First-principles data

## Hf2Pt2AlSb [I-42d, #122]
r²SCAN results
remark: signs depend on the cell's orientation
e14: -0.23 C/m2
e36: -0.18 C/m2

## CuGaAlO4 [P4122]
r2SCAN and HSE06 results
remark: signs depend on the cell's orientation
e14: 0.06 C/m2

## ZnBeO2 [I-42d, #122]
r²SCAN results
remark: signs depend on the cell's orientation
e14: 0.50 C/m2
e36: 0.69 C/m2

## zinc-blende ZnTe
r2SCAN+rVV10 and r2SCAN results
remark: signs depend on the cell's orientation
e14: -0.06 C/m2
observed: piezoelectric coefficient e14 0.027 C/m² (sphalerite)

## CuFeTeO6 [P42nm, #102]
r2SCAN+U and HSE06 results
remark: signs depend on the cell's orientation
e15: -0.22 C/m2
e31: 0.01 C/m2
e33: 0.13 C/m2

## Zn2SiO4-II
r²SCAN results
remark: signs depend on the cell's orientation
e14: -0.06 C/m2
e36: 0.62 C/m2

## CsAlF4 [P-62m, #189]
r²SCAN results
remark: signs depend on the cell's orientation
e11: 0.06 C/m2

## ScP3O9 [Cc, #9]
r²SCAN results
remark: signs depend on the cell's orientation
e31: 0.01 C/m2
e32: -0.04 C/m2
e33: 0.07 C/m2
e35: 0.06 C/m2

## C4H12BKO12Sr [P1, #1]
r2SCAN+rVV10 and r2SCAN results
remark: signs depend on the cell's orientation
e21: -0.06 C/m2
e22: 0.26 C/m2
e23: -0.21 C/m2
e24: 0.08 C/m2
e25: -0.04 C/m2
e26: 0.01 C/m2

## CuInGa4Se8 [P-42m]
r2SCAN+rVV10 and r2SCAN results
remark: signs depend on the cell's orientation
e14: -0.12 C/m2
e36: -0.08 C/m2

## KNO2 [Cm, #8]
r²SCAN results
remark: signs depend on the cell's orientation
e11: 0.03 C/m2
e12: 0.14 C/m2
e13: -0.01 C/m2
e15: -0.12 C/m2
e24: -0.14 C/m2
e26: 0.06 C/m2

## ordered Sc0.25Al0.75N [Cm, #8]
r²SCAN results
remark: signs depend on the cell's orientation
e31: -0.82 C/m2
e32: 0.33 C/m2
e33: 0.10 C/m2
e35: -0.33 C/m2

## chalcopyrite MgSiN2
r²SCAN results
remark: signs depend on the cell's orientation
e14: 0.51 C/m2
e36: 1.24 C/m2

## zinc-blende BeSe [F-43m, #216]
r²SCAN results
remark: signs depend on the cell's orientation
e14: -0.27 C/m2

## Cr4OF11 [P1, #1]
r2SCAN+U and HSE06 results
remark: signs depend on the cell's orientation
e11: -0.02 C/m2
e12: 0.01 C/m2
e13: -0.04 C/m2
e14: 0.03 C/m2
e15: 0.00 C/m2
e16: 0.01 C/m2

## AlPS4 [I222, #23]
r2SCAN+rVV10 and r2SCAN results
remark: signs depend on the cell's orientation
e14: 0.00 C/m2
e25: -0.06 C/m2
e36: -0.04 C/m2

## SrZnF4 [Cmc21, #36]
r²SCAN results
remark: signs depend on the cell's orientation
e15: 0.08 C/m2
e24: 0.81 C/m2
e31: 0.13 C/m2
e32: -0.02 C/m2
e33: -0.39 C/m2

## ordered Ge0.1875Si0.8125 [P1, #1]
r²SCAN results
remark: signs depend on the cell's orientation
e31: 0.00 C/m2
e32: 0.00 C/m2
e33: 0.00 C/m2
e34: 0.00 C/m2
e35: 0.00 C/m2
e36: 0.00 C/m2

## monoclinic Ga2S3
r²SCAN results
remark: signs depend on the cell's orientation
e11: -0.19 C/m2
e12: 0.13 C/m2
e13: 0.07 C/m2
e15: -0.08 C/m2
e24: 0.05 C/m2
e26: 0.07 C/m2

## Ca3Si9B36C [R3m]
r²SCAN results
remark: signs depend on the cell's orientation
e15: -0.01 C/m2
e22: 0.00 C/m2
e31: 0.00 C/m2
e33: -0.01 C/m2

## Gd3Lu13O24 [C2, #5]
r2SCAN and HSE06 results
remark: signs depend on the cell's orientation
e14: -0.01 C/m2
e16: -0.06 C/m2
e21: -0.06 C/m2
e22: -0.04 C/m2
e23: 0.00 C/m2
e25: 0.00 C/m2

## InGaVF6 [P312]
r2SCAN+U and HSE06 results
remark: signs depend on the cell's orientation
e14: -0.03 C/m2
e22: -0.05 C/m2

## CaFe2Si4O12 [C2]
r2SCAN+U and HSE06 results
remark: signs depend on the cell's orientation
e14: 0.39 C/m2
e16: -0.53 C/m2
e21: -0.31 C/m2
e22: -0.22 C/m2
e23: -0.06 C/m2
e25: 0.23 C/m2

## Cs2Ag2ZrTe4 [C222, #21]
r2SCAN+rVV10 and r2SCAN results
remark: signs depend on the cell's orientation
e14: 0.02 C/m2
e25: 0.07 C/m2
e36: 0.02 C/m2